Simulation summary

Ba4NpN5 [I4, No. 79] was studied in r2SCAN, where its average net Bader charge per Ba atom equals 1.35 e, its average net Bader charge per Np atom equals 2.29 e and its average net Bader charge per N atom equals -1.54 e.
Sc5TiRu6 [Cmmm, No. 65] was studied in r2SCAN, where its average net Bader charge per Sc atom equals 1.48 e, its average net Bader charge per Ti atom equals 1.39 e and its average net Bader charge per Ru atom equals -1.46 e.
Bi4PdO7 [C2/m, No. 12] was studied in r2SCAN, where its average net Bader charge per Bi atom equals 1.93 e, its average net Bader charge per Pd atom equals 0.81 e and its average net Bader charge per O atom equals -1.22 e.
KSn(CO3)(PO4) [P21] was studied in r2SCAN, where its average net Bader charge per K atom equals 0.91 e, its average net Bader charge per Sn atom equals 2.69 e, its average net Bader charge per C atom equals 2.31 e, its average net Bader charge per P atom equals 3.91 e and its average net Bader charge per O atom equals -1.40 e.